According to SCAN, tetragonal Be4B (tetraberyllium boride) (P4/nmm) has a compression modulus of 140 GPa. In experiments on Be4B (P4/nmm), the bulk modulus is 132 GPa (ceramic, contains BeO and BeB2 impurities and some porosity). According to r2SCAN+D4, alpha-iron tetraphosphide has a formation energy from the elements of -0.4 eV/atom.